Formula, Symmetry, Method, Result
trigonal SnTiS2Se2, #164, PBEsol+DMFT, calculated electronic band gap 0.00 eV
Li4HgP2, R-3m, MACE-MPA-0 (machine-learned potential), C44 9.26 GPa; Poisson's ratio ν_H in the Hill approximation 0.276; polycrystalline longitudinal sound velocity 4.120 km s⁻¹; transverse sound velocity v_t of the polycrystalline aggregate 2.291 km s⁻¹; Θ_D (elastic) 283.5 K